Within SevenNet-0 (machine-learned potential), titanite-type CaGe₂O₅ [C2/c] ((001) plane strained biaxially by +2%) is found to have an E_strain of 6.472 meV/atom and an average of the two in-plane principal stresses (tension taken as positive) of 4.255 GPa.

Ge₃Si₇ [Imm2] (under uniaxial strain of -0.5% in the [010] direction) was studied in DFT-PBEsol, where its E_strain equals 0.246 meV/atom and its applied uniaxial stress (σ > 0 for tension) equals -0.759 GPa.